* extra O atom at an interstitial site near the amorphous ZrO2/amorphous Al2O3 interface, depth of 5.1 Å in amorphous Al2O3 from interface 2, 2 O neighbor(s) in charge state +2, 3 Al neighbor(s) in charge state -2: HSE06 (remark: one site in one model; its depth differs with its charge) M_tot (spin) for charge state +2 0.00 μB, closest-neighbor bond length of the O atom, to another O, charge state +2 1.402 Å, IAO charge of the O atom, charge state +2 0.02 e
* unsupported 8-cation-layer Hf0.5Zr0.5O2 (101) slab cleaved from the centrosymmetric orthorhombic Pbcn phase, indices defined for lattice constants 4.9, 5.7, 5.2 Å, hafnium and zirconium occupying alternate planes, double-sided adsorption with 2 H2O per side in a 41 Å² cell: r²SCAN+rVV10 (remark: not checked against measurements; it may have no barrier to the lower form; sensitive to the arrangement of H; only metastable) ⟨d(OH–cation)⟩ for OH shared by 3 cations (lower-vacuum-level surface) 2.30 Å, average Bader charge of OH bonded to 3 cations on the surface with the lower vacuum level -0.70 e
* isolated graphene monolayer, one impact of a neutral 15 eV Ar atom, incident at 90° to the surface plane, undeflected path 1.10 Å from one C and 1.11 Å from a second, both in the topmost layer, target temperature 0 K, depth increasing inward from the highest host atom: r²SCAN molecular dynamics (remark: one trajectory, not a mean) instantaneous penetration depth of the projectile at 1.3 fs -3.24 Å, instantaneous penetration depth of the projectile at 9 fs -2.59 Å, instantaneous penetration depth of the projectile at 16.9 fs -1.95 Å, instantaneous penetration depth of the projectile at 27.2 fs -1.34 Å, instantaneous penetration depth of the projectile at 29.7 fs -1.27 Å, instantaneous penetration depth of the projectile at 63.5 fs -1.73 Å
* hydroxylated monoclinic ZrO2(-111) surface with a bridging OH density of 4.5 nm⁻², reaction O-H* + O-ZrBr3* → (O)2ZrBr2* + HBr (later ligand exchange; following O-H* + ZrBr4 → O-ZrBr3* + HBr; the grafted Zr is bonded to two O and one OH of the surface), A = 1.33 nm² per surface cell: RPBE//r²SCAN+rVV10 (remark: not checked against measurements; may be largely strain) energy cost of desorbing the gaseous product from the surface -0.03 eV